Calculated properties

CeMo2SbO9 (space group C2/c)
functional: r2SCAN+U
atomic volume: 16.8 A^3/atom